Calculated properties

rev-vdW-DF2 run on SiI3 adsorbed on Si-terminated IrSi(011) (axes b < a < c) (remark: some starts fell apart, so it may be short-lived) finished: d(I_ads–Si_surf), shortest = 2.71 angstrom, d(Si_ads–Ir_surf), shortest = 2.29 angstrom, longest intra-adsorbate I-Si bond length = 2.82 angstrom
r²SCAN+rVV10 run on polar o-ZrO2 with 6.25% of the cations replaced by In and 1.56% of the O sites left vacant as compensation, stress-free, one quasi-random Zr30In2O63 cell, single domain, axis 1 the long one and 3 along the polarization as counted from fluorite (remark: not checked against measurements) finished: piezoelectric tensor component d33 = -2.0 pm/V, piezoelectric tensor component d31 = -2.2 pm/V, piezoelectric tensor component d32 = -2.7 pm/V, piezoelectric tensor component d15 = -1.9 pm/V, piezoelectric tensor component d24 = 8.6 pm/V, d33,f (clamped film, along c) = -3.60 pm/V
r²SCAN on HSE06 geometries run on silicon-I, gold interstitial, charge 0, spin 1/2, about Td symmetry, nucleus: Si with 4 Si at 2.36 Å, 4.7 Å from the atom with the most spin, mean of 4 alike (remark: this charge is never the stable one; probably depends on the cell's size; the isotropic part lacks core polarization) finished: ²⁹Si isotropic hyperfine coupling constant = -20.7 MHz, b(²⁹Si) (A∥ = a + 2b) = -0.37 MHz
harmonic transition-state theory on r²SCAN+rVV10//rev-vdW-DF2 run on conversion of adsorbed WF6 and adsorbed boron into adsorbed WF5 and adsorbed BF on W(110) (remark: the same calculation in rev-vdW-DF2 missed its lab check on barriers; DFT didn't follow the whole path) finished: log₁₀(k_−1/s⁻¹), reverse step, per site with θ = 1 for each reacting adsorbate, T = 300 °C = -13.7